[r2SCAN] TaRuCuO6 (P4_2nm, #102): ΔE to next VB (same spin) = 0.05 eV
[r2SCAN+rVV10] UGaCsS4 (P2_1/m, #11): ΔE to next VB (same spin) = 0.00 eV
[r2SCAN+rVV10] C9H4MnN2O4 (P2_1/c, #14): ΔE to next VB (same spin) = 0.00 eV
[r2SCAN+U] cubic Ni3B7O13Cl: ΔE to next VB (same spin) = 0.00 eV
[r2SCAN+rVV10] CrFeRb2Se4 (Fddd, #70): ΔE to next VB (same spin) = 0.30 eV
[r2SCAN] AuPdF5 (C2/c, #15): ΔE to next VB (same spin) = 0.08 eV
[r2SCAN+U] Hf2AlFeCa3SiO12 (I-42d, #122): ΔE to next VB (same spin) = 0.01 eV
[r2SCAN+rVV10] Pb2PaCl8 (C2/m): ΔE to next VB (same spin) = 2.53 eV, energy separation between the spin-up and spin-down valence-band maxima = 2.54 eV
[r2SCAN+rVV10] Cs2CePmS4 (P2/m): ΔE to next VB (same spin) = 1.93 eV, energy separation between the spin-up and spin-down valence-band maxima = 1.99 eV
[r2SCAN] K3SrP2O8 (C2/m, #12): ΔE to next VB (same spin) = 0.00 eV
[r2SCAN+rVV10] TlPuS2 (P63/mmc): ΔE to next VB (same spin) = 0.51 eV
[r2SCAN+rVV10] NpBi3K3S8 (R-3m, #166): ΔE to next VB (same spin) = 0.19 eV
[r2SCAN+U] WAlO4 (P2_1/c, #14): ΔE to next VB (same spin) = 0.07 eV
[r2SCAN+U] BaMnCO3F2 (P6_3/m, #176): ΔE to next VB (same spin) = 0.00 eV
[r2SCAN+U] Co3OF5 (Pmn2_1, #31): ΔE to next VB (same spin) = 0.00 eV
[r2SCAN+rVV10] GdHI2 (P6_3/mmc, #194): ΔE to next VB (same spin) = 0.18 eV
[r2SCAN+U] NaMnBO3 (C2/c): ΔE to next VB (same spin) = 0.00 eV
[r2SCAN+U] Mn2AsPO7 (Cm, #8): ΔE to next VB (same spin) = 0.00 eV
[r2SCAN+U] MnTaO3F (P-1): ΔE to next VB (same spin) = 0.02 eV
[r2SCAN+rVV10] Cs2NpCl4F2 (C2/m): ΔE to next VB (same spin) = 0.00 eV, energy separation between the spin-up and spin-down valence-band maxima = 1.49 eV
[r2SCAN] UAlBa2S6 (Fm-3m, #225): ΔE to next VB (same spin) = 0.00 eV
[r2SCAN] IrRuBa2O6 (R-3m, #166): ΔE to next VB (same spin) = 0.04 eV
[r2SCAN+rVV10] PaK2I2Br4 (C2/m, #12): ΔE to next VB (same spin) = 1.95 eV, energy separation between the spin-up and spin-down valence-band maxima = 1.96 eV
[r2SCAN+rVV10] CeEuAgTe2Se (Cmcm): ΔE to next VB (same spin) = 0.00 eV, energy separation between the spin-up and spin-down valence-band maxima = 0.88 eV